Compound, Space group, Theory, min. optical phonon freq. at Γ (imag. as negative) [cm^-1]
Ti5NiGa4, P4/mmm, DFT (PBEsol), 66.50
V2Pd5, C2/c, PET-OMat-S (machine-learned potential), 82.87
V6W5Mo, Immm, DFT (PBEsol), 125.8
Mg3Zn3S5Se, Cm, DFT (PBEsol), 67.25
W5Mo3, R32, DFT (PBEsol), 108.0
KAuS3, C2/c, DFT (PBEsol), 20.23
Y4RuNi3, P4/mmm, DFT (PBEsol), 52.74
Mn2ZnC, R-3m, DFT (PBEsol), 121.0